Computed values

HSE06 on r²SCAN geometries run on amorphous InGaZnO4, O atom (bonded to 1 In, 1 Ga and 1 Zn; 3.72 Å from the defect) at interstitial H (charge -1; as a hydroxyl; nearest metals Ga at 2.4 Å, In at 2.6 Å, Ga at 2.7 Å, Zn at 2.8 Å and In at 3.3 Å) (remark: such values missed their lab check; a learned potential made the glass; it may ionize in a larger cell; metals trap two of the electrons, and in HSE06 such forms are almost never as stable as charge +1) finished: C_Q (e²qQ/h) of ¹⁷O = 5.34 MHz
RPBE on r²SCAN+rVV10 geometries run on one Rh atom on free-standing monolayer 1H-MoS2 with one S vacancy in the top face, under 6% biaxial tensile strain (remark: the same calculation in r2SCAN+rVV10 missed its lab check) finished: maximum binding energy over all sites, relative to the free atom (positive = bound) = 4.39 eV, E_TS (through-sheet penetration, free atom = 0) = -2.90 eV, lowest-energy-site energy with respect to an adatom on the pristine monolayer = -1.62 eV, energy at the through-sheet saddle point with respect to an adatom on the defect-free sheet = -0.13 eV
ωB97M-V/SMD//B3LYP-D4 run on aqueous-phase silicon–oxygen bond scission by HF2⁻ in silicon oxynitride modeled as the Si(NH2)(OH)2-OSiH3 cluster, 3 further explicit waters, etchant at 1 mol/L, associative path (remark: this method missed its lab check; probably overstates the barrier, as another protonated group would leave first) finished: activation free energy at 25 °C (largest rise from the reactants or any earlier minimum) = 60.0 kJ/mol, base-10 logarithm of the per-bond Eyring rate in s⁻¹ at 25 °C and an etchant concentration of 1 mol L⁻¹ = 2.3
RPBE//rev-vdW-DF2 run on CH3C(CH)OH(a) → CH3C(CH)O(a) + H(a) on CoAl(110)-Al/Co (remark: not checked against measurements) finished: reaction energy with each species adsorbed separately = -0.69 eV
ωB97M-V//ωB97X-D3(BJ) run on gaseous SiF2Br2, name: dibromodifluorosilane (remark: not checked against measurements) finished: EA_adiab = 0.88 eV, anion VDE = 2.84 eV
HSE06 run on regular silicon-silicon bond near the interface of SiO2 on Si(001), 0.2 Å into the amorphous SiO2 from interface 2, at a site bonded to 1 O + 3 Si (remark: one site in one model; shallow levels aren't counted) finished: q for all E_F within the Si band gap = 0.00 e
HSE06 on r²SCAN geometries run on amorphous Ga-Zn oxide (Ga:Zn = 1:1), O atom (bonded to 2 Ga and 2 Zn; to 2 Ga and 1 Zn without the defect; 3.89 Å from the defect) at interstitial H (charge -1; as H on metal; nearest metals Ga at 1.6 Å, Ga at 2.2 Å, Ga at 3.0 Å, Zn at 3.1 Å and Zn at 3.3 Å) (remark: such values missed their lab check; a learned potential made the glass; usually not the lowest form at this charge; the sign means little, as η is near 1) finished: C_Q (e²qQ/h) of ¹⁷O = -1.60 MHz
PBE0-D3(BJ) run on the gas-phase reaction TeH(iBu) → Te + isobutane (remark: not checked against measurements; the products need a change of spin) finished: ΔH‡_298K for a single step = 155.7 kJ/mol, entropy change from reactants to transition state at 298 K and 1 bar, one step = -1 J/(mol K)
HISS run on m-HfO2, Nb dopant on a Hf site, net spin 1 μB at charge 0 and 2 μB at charge -1 (remark: this method missed its lab check) finished: acceptor ionization energy (0/−) = 5.04 eV, (0/−) acceptor level below the conduction band = 1.54 eV
r2SCAN run on β-Si3N4, Rh at an interstitial site, net spin 1 μB at charge +2 and 2 μB at charge +1 (remark: this method missed its lab check) finished: (2+/+) double donor level above the valence band = 0.06 eV, (2+/+) double donor level below the conduction band = 4.92 eV
ωB97M-V//ωB97X-D3(BJ) run on gaseous Mo(CO)4(SMe2), name: tetracarbonyl(dimethyl sulfide)molybdenum (remark: not checked against measurements) finished: first vertical ionization energy = 7.35 eV, vertical electron affinity EA_v = 0.96 eV, EA_adiab = 1.12 eV, anion VDE = 1.42 eV
r2SCAN run on zinc-blende SiGe (space group F-43m), interstitial Zn, an ordered alloy, net spin 0 μB at charge +2 and 1 μB at charge +1 (remark: one charge would lose its carrier to a band) finished: mass-weighted lattice relaxation ΔQ between the +2 and +1 charge states = 0.44 amu^½ Å, largest shift in atomic position between the relaxed +2 and +1 charge states = 0.01 angstrom
PBEsol run on β-Ga2O3 (space group C2/m, No. 12), pair made of a C dopant on an O site and the O vacancy, in the lowest form on its migration path (remark: a rival form or path lies close; not checked against measurements) finished: lowest principal elastic dipole moment at charge 0 (positive sign: defect expands the lattice) = 8.2 eV, intermediate eigenvalue of the elastic dipole tensor in charge state 0 (positive for lattice expansion) = 9.1 eV, largest principal value of the elastic dipole tensor in charge state 0 (positive for lattice expansion) = 12.0 eV
rev-vdW-DF2//r²SCAN+rVV10 run on bare Ru(0001) surface, reaction HfCp(NMe2)3 → C11H22HfN3* + H* (by C-H scission; HfCp(NMe2)3 = (cyclopentadienyl)tris(dimethylamido)hafnium) at a full inhibitor layer of 2,2,6,6-tetramethyl-3,5-heptanedione (enol) (bound by Hthd → C11H19O2* + ½ H2; 1.9 per nm²), less one molecule per cell,, 1.57 nm² cell (remark: not checked against measurements; the inhibitors move aside, over an unknown barrier) finished: transition-state energy relative to the separated reactants = -1.04 eV, activation energy from the adsorbed state = 0.81 eV, TS energy on the inhibited surface relative to that on the uninhibited surface, each at its best site = 1.29 eV, ΔE_r for forming the adsorbed products from the non-interacting reactants = -2.05 eV
transition-state theory on optB88-vdW//r²SCAN+rVV10 run on bare Cu(111) surface, reaction Hf(NMe2)4 → Hf(NMe2)3* + NMe2* (Hf(NMe2)4 = tetrakis(dimethylamido)hafnium) at a full inhibitor layer of trichloro(propyl)silane (bound by Si(nPr)Cl3 → SiC3H7Cl2* + Cl*; 2.0 per nm²), 1.48 nm² cell, gas at 10 Pa (remark: not checked against measurements; the inhibitors move aside, over an unknown barrier; the product can fall back, so it assumes a further step that takes 1 s; with estimated vibrations) finished: log10(r_net / s⁻¹) per site at 150 °C, competing reactions neglected = -9.3, log10(r_net / s⁻¹) per site at 250 °C, competing reactions neglected = -11.0, log10(r_net / s⁻¹) per site at 350 °C, competing reactions neglected = -12.2
r2SCAN run on a-InGaZnO (In:Ga:Zn = 3:1:1), 14 Zn atoms, defect-free, quenched sample 3 (remark: such values missed their lab check; a learned potential made the glass) finished: mean absolute ⁶⁷Zn NQCC (C_Q) over all Zn nuclei = 25.2 MHz, site-averaged magnitude of the ⁶⁷Zn NMR quadrupolar coupling C_Q (12 sites with 4 O in the first coordination shell) = 24.9 MHz
DD-PBE0 run on Cl_O in amorphous In-Zn oxide (In:Zn = 1:1), Fermi level at the conduction band minimum, against ½Cl2 and ½O2 (remark: a learned potential made the glass; not checked against measurements; the sites that gave a value needn't be typical; some sites trap no further electrons; some of its traps are shallow in r2SCAN, and may ionise in a larger cell) finished: σ of the defect formation energy E^f over all sampled sites for q = -1 = 0.81 eV
r²SCAN with semicore states run on a-InGaZnO (In:Ga:Zn = 2:1:2), O atom (bonded to 2 In, 1 Ga and 1 Zn at 1.93 to 2.14 Å), defect-free, quenched sample 1 (remark: such values missed their lab check; a learned potential made the glass) finished: C_Q (e²qQ/h) of ¹⁷O = -1.79 MHz
optB88-vdW//rev-vdW-DF2 run on Al(C2H5)F2* → AlF2* + C2H5* on Al/Ni-terminated NiAl(110) (remark: the same calculation in rev-vdW-DF2 missed its lab check) finished: activation barrier relative to the adsorbed reactant = 0.84 eV, transition-state energy referenced to the vapor-phase reactant = -1.06 eV
r²SCAN+rVV10 run on polar Pca2₁ HfO2 containing Lu on 6.25% of cation sites together with compensating O-site vacancies on 1.56% of O sites, stress-free, one quasi-random Hf30Lu2O63 cell finished: mean atomic charge of Lu from Bader analysis = 2.21 e, mean atomic charge of Hf from Bader analysis = 2.73 e, mean atomic charge of O from Bader analysis = -1.37 e
optB88-vdW//rev-vdW-DF2 run on formation of HCO* and H* from CHOH* on the Mo/N-terminated β-Mo2N(001) slab (remark: not checked against measurements; the program warned about an electronic state) finished: reaction energy with each species adsorbed separately = -1.05 eV
RPBE-D3//r²SCAN+rVV10 run on BCl3/Si(100) adsorption system, bare p(2×2) substrate with buckled dimers, coverage 0.85 per nm², intact (remark: the same calculation in r2SCAN+rVV10 missed its lab check; at best metastable, as a reacted form is lower in r2SCAN+rVV10) finished: adsorption energy, defined as E(adsorbate/surface) − E(surface) − E(free adsorbate) = -0.98 eV
optB88-vdW//r²SCAN+rVV10 run on bare TiN(100), reaction MoOCl4 → MoOCl3* + Cl* at a full inhibitor layer of bis(dimethylamino)dimethylsilane (bound by SiMe2(NMe2)2 → SiC4H12N* + C2H6N*; 1.1 per nm²), 1.78 nm² cell (remark: not checked against measurements) finished: transition-state energy relative to the separated reactants = -4.19 eV, activation energy from the adsorbed state = 0.81 eV, TS energy on the inhibited surface relative to that on the uninhibited surface, each at its best site = 0.57 eV, ΔE_r for forming the adsorbed products from the non-interacting reactants = -4.20 eV
RPBE run on the (10-14)[1-210] symmetric tilt grain boundary in hcp Hf (remark: the same calculation in r2SCAN missed its lab check; may depend on the cell's size) finished: grain-boundary energy, γ_GB = 0.775 J m-2